DFT results

When a neutral O vacancy (next to 6 Mg) in MgCdZnO3 (P-3m1) (48-atom cell, from the pure elements) is calculated with SevenNet-l3i5 (machine-learned potential), the formation energy E_f is 5.51 eV.